DFT results

Crystal	System	Theory	Remark	Standard Gibbs energy change at 25 °C [kJ/mol]
aqueous conversion of [Co(C4H5O6)(H2O)4]²⁺ (octahedral, singlet, ligand bound by 1 alcohol OH and 1 carboxyl O, protonated at alcohol O, carboxyl O and coordinated alcohol O) to [Co(C4H5O6)(H2O)5]²⁺ (octahedral, quintet, ligand bound by 1 carboxyl O, protonated at alcohol O and carboxyl O ×2)	balanced by liquid water; ligand, in any protonation state: L-tartrate	r2SCAN-D4/SMD//B3LYP-D4 with no outer waters	not checked against measurements	83.6
aqueous conversion of [Ti(H3SiO4)2(OH)3(H2O)]⁻ (octahedral, singlet, ligand bound by 2 O, protonated at O ×6) to [TiO(H3SiO4)2(OH)]⁻ (tetrahedral, singlet, ligand bound by 2 O, protonated at O ×6)	balanced by liquid water; ligand, in any protonation state: silicate	r2SCAN-D4/SMD//B3LYP-D4 with no outer waters	not checked against measurements	-14.4